DFT results

ωB97X-D3(BJ) run on the product complex of the gas-phase protolysis Zr(N(CH3)2)4 + HCl → Zr(N(CH3)2)3Cl + HN(CH3)2, singlet finished: d(H–N) for the bond formed by the reaction = 1.02 Å, Mayer bond order (MBO) of the H–N bond created during the reaction = 0.94
ωB97X-D3(BJ) run on transition state of the gas-phase protolysis SiH(N(CH3)2)3 + HCOOH → SiH(N(CH3)2)2(OCHO) + HN(CH3)2, singlet reaction channel finished: H-N distance (forming bond) = 1.16 Å, forming-bond H-N Mayer BO = 0.60
ωB97X-D3(BJ) run on product complex of the gas-phase protolysis Mo(N(CH3)2)4 + CH3CH(CH3)OH → Mo(CH3CH(CH3)O)(N(CH3)2)3 + HN(CH3)2, calculated as a singlet finished: d(H–N) for the bond formed by the reaction = 1.01 Å, Mayer bond order (MBO) of the H–N bond created during the reaction = 0.93
ωB97X-D3(BJ) run on gas-phase addition Mo((CH₃)₃CN)2(N(CH₃)₂)2 + N₂H₄ → Mo((CH₃)₃CNH)((CH₃)₃CN)(N(CH₃)₂)2(NH₂NH) finished: internuclear distance R(H-N) of the ruptured bond in the reaction product = 4.06 Å, H-N Mayer BO (cleaved bond, product) = 0.00, product Mo-N bond length (bond formed by the reaction) = 2.03 Å, MBO of the newly formed Mo–N bond in the product = 1.04, product H-N bond length (bond formed by the reaction) = 1.01 Å, MBO of the newly formed H–N bond in the product = 0.93
ωB97X-D3(BJ) run on the reactant complex of the gas-phase addition MoOCl3 + N2H4 → Mo(NH2NH)(OH)Cl3, doublet finished: length of the H–N bond that is cleaved in the reaction = 1.02 Å, MBO(H–N) for the bond broken during the reaction = 0.94, d(Mo–N) for the bond formed by the reaction = 2.21 Å, Mayer bond order (MBO) of the Mo–N bond created during the reaction = 0.56, d(H–O) for the bond formed by the reaction = 3.12 Å, Mayer bond order (MBO) of the H–O bond created during the reaction = 0.00